DFT results

Formula & Space group & Method & Volume by a learned potential, on a structure that it relaxed and DFT didn't [Å³ per atom] & Formation energy by a learned potential, on a structure that it relaxed and DFT didn't [eV per atom] & Energy above rivals by a learned potential, on a structure that it relaxed and DFT didn't [meV per atom] \\
\hline
BIrK & #64 & a learned potential, on a structure that the potential relaxed and DFT didn't & 20.80 & 0.142 & 286 \\